When tetragonal AgCuB2Se4 [I-4, tetragonal] is calculated with HSE06, the calculated minimum direct energy gap is 2.64 eV.

When scheelite HfGeO4 is calculated with HSE06, the calculated minimum direct energy gap is 6.40 eV, the calculated Eg (with SOC) is 6.22 eV, the calculated density is 8.46 g/cm3 and the energy above the convex hull of competing phases is -17 meV atom⁻¹.

We ran r²SCAN on orthorhombic Tl2WO4 (thallium tungsten oxide) [Pnma, orthorhombic] and found that its calculated minimum direct energy gap is 3.98 eV.

We ran HSE06+D3 on tetragonal AgAuGa2Te4 (silver gold gallium telluride) [I-4, tetragonal] and found that its calculated minimum direct energy gap is 0.90 eV, its calculated density is 6.86 g/cm3 and its energy above the convex hull of competing phases is 12 meV atom⁻¹.

When orthorhombic BaMgSiS4 [Ama2, orthorhombic] is calculated with HSE06, the calculated minimum direct energy gap is 4.36 eV.

We ran HSE06 on tetragonal CsN3 and found that its calculated minimum direct energy gap is 5.49 eV.

We ran HSE06 on monoclinic Te2O5 [P21, monoclinic] and found that its calculated minimum direct energy gap is 3.36 eV, its calculated density is 5.51 g/cm3 and its energy above the convex hull of competing phases is -13 meV atom⁻¹. Experiment gives it a density of 5.69 g/cm³.

When SiPF7 [P213] is calculated with HSE06, the calculated minimum direct energy gap is 7.69 eV.